DFT results

- Fe₅RhPt₂ (I4/mmm), palladium dopant on a rhodium site, site fraction 1/4: MACE-MPA-0 (machine-learned potential) substitution energy 0.10 eV
- Sc₃Cu₃SiGe₂ (P31m), gold dopant on a copper site, site fraction 1/9: r2SCAN meta-GGA density of states within about 0.4 eV of the Fermi level 0.207 states/eV per atom
- FrLiMgTe₂ (I4̄m2), neutral magnesium monovacancy, periodic cell with 25 atoms: r2SCAN meta-GGA calculated widest gap near the Fermi level 2.617 eV, calculated gap between filled and empty levels 0.000 eV
- Y2RhGa6 (P-3): MGGAC density of states within about 0.4 eV of the Fermi level 0.509 states/eV per atom
- GeSbTe₃, phosphorus dopant on an antimony site in a sheet, site fraction 1/8: HSE06 hybrid DFT density of states within about 0.4 eV of the Fermi level 0.406 states/eV per atom
- Na₄H₄Cl₅F₃ (Cm): DD-r²SCANH calculated band gap 8.83 eV
- manganese hexafluorotitanate (MnTiF₆) (Fm3̄m), neutral interstitial helium, 32-atom supercell, elemental reference states: HSE06 hybrid DFT (remark: doubtful: it includes the strain energy of another functional's geometry) formation energy 0.06 eV
- Ti₇FeIn₄N₄ (P6̄m2), large pair separation: rev-vdW-DF2 density of states within about 0.4 eV of the Fermi level 0.566 states/eV per atom, spin polarisation near the Fermi level -11.74 %, net spin moment of the cell 4.8 μB, largest spin moment on one atom 2.239 μB
- Hf₂PdCu₂ (P4/mbm), silver dopant on a palladium site, site fraction 1/6: r2SCAN meta-GGA lattice constant a 6.878 Å, lattice constant c 3.452 Å, mean distance from the doped site to its 4 nearest neighbours 2.709 Å, change in volume per atom 0.655 %
- L12 FePd₃ (311), 3.5 Å slab: DFT (PBEsol) work function 4.69 eV
- FePd₉Ag₂ (P4/mmm), neutral silver monovacancy, periodic cell with 24 atoms: DFT (PBEsol) mean outward shift of the defect site's first shell of neighbours -0.042 Å, largest shift of a host atom 0.071 Å
- ScSbSe2Te (P1), Br substituting for Te (next to 2 Sb and 1 Sc), 1 in 6: optB86b-vdW (remark: doubtful: it includes the strain energy of another functional's geometry) substitution energy -0.20 eV
- GdRu₄Sn₆ (I4̄2m), antimony dopant on a tin site (site 1 of 2), dopant: Sb, 16.7%: HSEsol spin polarisation near the Fermi level -8.10 %, net spin moment of the cell 7 μB, largest spin moment on one atom 7.113 μB
- NbIr2Rh (P4/mmm): optB88-vdW formation energy -0.61 eV/atom
- CdI2-type silicon disulfide, niobium dopant on a silicon site, dopant: Nb, 6.25%: HSE06+D3(BJ) net spin moment of the cell 1 μB, largest spin moment on one atom 0.578 μB
- YRh₃B₂ (P6/mmm), chlorine dopant on a boron site, site fraction 1/12: r²SCAN-L (remark: doubtful: it includes the strain energy of another functional's geometry) substitution energy 1.50 eV
- Ag₂RhBr₆ (P3̄1m), sheet, 1-layer: mBEEF (remark: doubtful: it includes the strain energy of another functional's geometry) formation energy -0.48 eV/atom
- In6P2AsSb3 (Pmm2), Pb substituting for In (site 6 of 6), 1 in 12: HSE06 hybrid DFT substitution energy 1.28 eV
- Ca₂In₂Bi₃ (100) (C2/m), 8.1 Å slab: r2SCAN meta-GGA surface energy 0.50 J/m2
- TiMo₆ (Fmmm): EAM (force field) shear modulus (Hill average) 105.3 GPa, Young's modulus (Hill average) 274.1 GPa, Poisson's ratio (Hill average) 0.301, longitudinal speed of sound in a polycrystal 6.301 km/s, transverse speed of sound in a polycrystal 3.361 km/s, elastic Debye temperature 444.9 K
- In3TeSeS2 (P-1): DFT (PBEsol) density of states within about 0.4 eV of the Fermi level 0.207 states/eV per atom, energy of mixing from In3Se2S2 and In3Te2S2 in the C2/m structure 2.557 meV/atom
- Ca2PdIn (P4/mmm), (110) surface, 7.4 Å film: PET-OMat-S (machine-learned potential) surface energy 0.65 J/m2
- TiNiAl₂ (112̄0) (P3m1), 9.8 Å slab: BEEF-vdW (remark: doubtful: it includes the strain energy of another functional's geometry) surface energy 1.54 J/m2
- MgZrSb (001) (I4/mmm), 22.1 Å slab: MS-B86bl density of states within about 0.2 eV of the Fermi level 0.486 states/eV per atom
- Ba₃Cu₂O₆ (101) (I4/mmm), 11.5 Å slab: DFT (PBEsol) mean distance to the nearest neighbour 2.122 Å, distance between the film's outermost nuclei 10.84 Å, shortest distance between two atoms 1.833 Å
- Sc₃TeSe (010) (P2₁/m), 3.9 Å slab: DFT-LDA density of states within about 0.2 eV of the Fermi level 1.226 states/eV per atom
- RbNbAsO5Cl (P4/nmm): DFT (PBEsol) formation energy -1.98 eV/atom
- 2H-niobium disulfide (P6₃/mmc), germanium dopant on a sulfur site, site fraction 1/16: SevenNet-l3i5 (machine-learned potential) (remark: doubtful: it includes the strain energy of another functional's geometry) substitution energy 1.57 eV
- CuSn₂ (100) (Pnma), 10.7 Å slab: HSEsol work function 4.44 eV
- Y3Co7Si2 (C2/m), Ga substituting for Si, 1 in 6: r2SCAN meta-GGA density of states within about 0.4 eV of the Fermi level 0.717 states/eV per atom, spin polarisation near the Fermi level -33.48 %, net spin moment of the cell 20.41 μB, largest spin moment on one atom 1.832 μB
- Cd₅Se₃Te₂ (I4̄m2), neutral cadmium monovacancy (site 2 of 3), 30-atom supercell, elemental reference states: BEEF-vdW (remark: doubtful: it includes the strain energy of another functional's geometry) formation energy 2.64 eV
- Rh₂Sb (100) (Pnma), 11.4 Å slab: rev-vdW-DF2 (remark: doubtful: it includes the strain energy of another functional's geometry) surface energy 1.14 J/m2